{"compound": "cubic LiTaOsGe", "space_group": "F-43m, cubic", "method": "r²SCAN", "electron density of states mass [m_e]": 0.78, "effective density of conduction states at 300 K [per cm³]": 1.7e+19, "distance to the next conduction band [eV]": 1.48, "hole mass [m_e]": 0.51, "hole density of states mass [m_e]": 2.1, "effective density of valence states at 300 K [per cm³]": 7.4e+19}
{"compound": "YSc2In3", "space_group": "P4/mmm", "method": "r²SCAN", "nearest neighbours (Sc–In) [Å]": 3.07, "nearest neighbours (Y–In) [Å]": 3.25}
{"compound": "orthorhombic Ca4AuSn8", "space_group": "Pmm2, orthorhombic", "method": "r²SCAN", "resistivity times mean free path along worst axis [×10⁻¹⁶ Ω m²]": 45.1}
{"compound": "Dion–Jacobson layered perovskite RbPb2Nb3O10", "method": "r2SCAN shifted to the HSE06 gap", "calculated onset above band gap [eV]": 1.49, "onset of direct absorption at 10 per μm [eV]": 4.40, "direct absorption at 589 nm [per μm]": 0.00, "efficiency of an ideal solar cell 0.5 μm thick by direct absorption [%]": 0.1}
{"compound": "hexagonal SrFe3Ge2", "space_group": "P6_3/mmc, hexagonal", "method": "r²SCAN", "largest spin moment within a sphere [μB]": 2.85, "mean spin splitting in the top 1 eV of filled states [eV]": 0.011, "mean spin splitting in the bottom 1 eV of empty states [eV]": 0.042, "largest spin polarisation of a current [%]": 0.0, "best other order less best altermagnet [meV per magnetic atom]": 0.5}
{"compound": "monoclinic Hf4GeSe5", "space_group": "C2/m, monoclinic", "method": "r²SCAN", "field gradient Vzz (Ge) [×10²¹ V/m²]": -0.93, "field gradient's asymmetry (Ge)": 0.69, "quadrupole coupling size (Ge) [MHz]": 4.40, "highest NQR line (Ge) [MHz]": 0.705}
{"compound": "Y2Au3Ga4Al", "space_group": "P-4m2", "method": "r²SCAN", "elastic constant (C11) [GPa]": 149, "elastic constant (C12) [GPa]": 67.0, "elastic constant (C13) [GPa]": 93.8, "elastic constant (C33) [GPa]": 164, "elastic constant (C44) [GPa]": 40.9, "elastic constant (C66) [GPa]": 42.1}
{"compound": "tetragonal CuGa5", "space_group": "I4/mcm, tetragonal", "method": "r²SCAN", "remark": "metallic, and in good metals electrons carry most of the heat", "bulk over shear modulus": 2.86, "longitudinal sound speed [km/s]": 4.01, "transverse sound speed [km/s]": 1.96, "mean sound speed [km/s]": 2.20, "Debye temperature [K]": 257, "minimum lattice thermal conductivity [W/(m K)]": 0.68}
{"compound": "cubic Mg2PdAu", "space_group": "Fm-3m, cubic", "method": "r²SCAN", "plasma frequency [eV]": 8.21, "rms Fermi velocity [×10⁵ m/s]": 11.9, "resistivity times mean free path [×10⁻¹⁶ Ω m²]": 8.82}
{"compound": "monoclinic HfSnSe4", "space_group": "P2/m, monoclinic", "method": "r2SCAN+rVV10", "mean Bader basin volume (Hf) [Å³]": 13.2, "mean Bader basin volume (Sn) [Å³]": 16.6, "mean Bader basin volume (Se) [Å³]": 31.5}
{"compound": "tetragonal CsK2Ag2Cl7", "space_group": "I4/mmm, tetragonal", "method": "r2SCAN+rVV10", "volume [Å³ per atom]": 27.2}
{"compound": "rhombohedral YPt4GaAl2", "space_group": "R-3m, rhombohedral", "method": "r²SCAN", "interband ε2 (3 eV)": 7.6, "interband ε2 (5 eV)": 7.1}
{"compound": "monoclinic C4H14Br4N2Pd", "space_group": "P2_1/c, monoclinic", "method": "r2SCAN+rVV10", "volume [Å³ per atom]": 11.2}
{"compound": "monoclinic Nb2AuZn", "space_group": "P2_1/m, monoclinic", "method": "r²SCAN", "states at Fermi level with spin-orbit coupling [per eV per atom]": 0.81}
{"compound": "tetragonal Rb3Cu2Br2Cl5", "space_group": "I4/mmm, tetragonal", "method": "r2SCAN+U+rVV10", "field gradient Vzz (Cu) [×10²¹ V/m²]": 9.02, "field gradient's asymmetry (Cu)": 0.00, "quadrupole coupling size (Cu) [MHz]": 48.0, "highest NQR line (Cu) [MHz]": 24.0, "field gradient Vzz (Br) [×10²¹ V/m²]": 28.1, "field gradient's asymmetry (Br)": 0.00}
{"compound": "tetragonal TiRhIn", "space_group": "P4/mmm, tetragonal", "method": "r²SCAN", "remark": "metallic, and in good metals electrons carry most of the heat", "bulk over shear modulus": 2.08, "longitudinal sound speed [km/s]": 5.14, "transverse sound speed [km/s]": 2.78, "mean sound speed [km/s]": 3.10, "Debye temperature [K]": 360, "minimum lattice thermal conductivity [W/(m K)]": 0.90}
{"compound": "orthorhombic LaIrPtIn5", "space_group": "Imm2, orthorhombic", "method": "r²SCAN", "mean Bader basin volume (La) [Å³]": 24.3, "mean Bader basin volume (Ir) [Å³]": 25.5, "mean Bader basin volume (Pt) [Å³]": 26.3, "mean Bader basin volume (In) [Å³]": 21.3}
{"compound": "monoclinic Mg3Fe3(AsO4)4", "space_group": "P2_1/c, monoclinic", "method": "r2SCAN+U", "mean Bader charge (Mg) [e]": 1.78, "mean Bader charge (Fe) [e]": 1.49, "mean Bader charge (As) [e]": 2.84, "mean Bader charge (O) [e]": -1.32}
{"compound": "C4H4Mn3O10P2", "space_group": "P-1", "method": "r2SCAN+U+rVV10", "elastic constant (C24) [GPa]": -9.7, "elastic constant (C25) [GPa]": 2.8, "elastic constant (C26) [GPa]": -3.4, "elastic constant (C34) [GPa]": -13.2, "elastic constant (C35) [GPa]": 1.5, "elastic constant (C36) [GPa]": 1.2}
{"compound": "hexagonal Hf4C2SeS", "space_group": "P-6m2, hexagonal", "method": "r²SCAN", "states at the Fermi level [per eV per atom]": 0.14}
{"compound": "monoclinic KBiSn2Br8", "space_group": "P2/m, monoclinic", "method": "r2SCAN+rVV10", "volume [Å³ per atom]": 35.5}
{"compound": "triclinic Bi2Pd3RhO8", "space_group": "P-1, triclinic", "method": "r²SCAN", "resistivity times mean free path along worst axis [×10⁻¹⁶ Ω m²]": 134}
{"compound": "NaMnScF6", "space_group": "P42nm", "method": "r2SCAN+U", "mean spins with what they induce (Mn) [μB]": 5}
{"compound": "Sc4CoRu3", "space_group": "I4/mmm", "method": "r²SCAN", "remark": "metallic, and in good metals electrons carry most of the heat", "bulk over shear modulus": 2.23, "longitudinal sound speed [km/s]": 5.49, "transverse sound speed [km/s]": 2.91, "mean sound speed [km/s]": 3.25, "Debye temperature [K]": 383, "minimum lattice thermal conductivity [W/(m K)]": 0.98}
{"compound": "monoclinic BiInS2", "space_group": "P2, monoclinic", "method": "r2SCAN+rVV10", "energy of formation [eV per atom]": -0.53}
{"compound": "Ni2AuZn8", "space_group": "C2/m", "method": "r²SCAN", "resistivity times mean free path along worst axis [×10⁻¹⁶ Ω m²]": 13.6}
{"compound": "MAX-phase V2GaN", "method": "r²SCAN", "states at the Fermi level per eV per atom of its element (V 3d)": 1.21, "states at the Fermi level per eV per atom of its element (Ga 4s)": 0.021, "states at the Fermi level per eV per atom of its element (Ga 4p)": 0.10, "states at the Fermi level per eV per atom of its element (N 2p)": 0.10}
{"compound": "PbPuRuO6", "space_group": "P-31c", "method": "r²SCAN", "nearest neighbours (Ru–O) [Å]": 1.96, "nearest neighbours (Pu–O) [Å]": 2.13, "nearest neighbours (Pb–O) [Å]": 2.53}
{"compound": "La6YS8", "space_group": "Fm-3m", "method": "r2SCAN+rVV10", "unscreened plasma energy of free electrons [eV]": 3.64, "lowest plasmon [eV]": 1.90, "width of clear window above plasmon [eV]": 0.00, "sunlight absorbed by an opaque piece [%]": 53, "daylight through a 10 nm film [%]": 81, "mean interband ε2 from 800 to 2500 nm": 4.7}
{"compound": "orthorhombic Ag5Se", "space_group": "Cmmm, orthorhombic", "method": "r²SCAN", "reflectance (450 nm) [%]": 48, "reflectance (550 nm) [%]": 52, "reflectance (633 nm) [%]": 56, "reflectance (650 nm) [%]": 55}
{"compound": "orthorhombic Ba4Pd3In", "space_group": "Pmm2, orthorhombic", "method": "r²SCAN", "mean interband ε2 from 800 to 2500 nm": 21}
{"compound": "MnSnWO6", "space_group": "P-31c", "method": "r2SCAN + SOC", "magnetic anisotropy constant [MJ/m³]": -0.24, "magnetic anisotropy energy [meV per magnetic atom]": -0.16}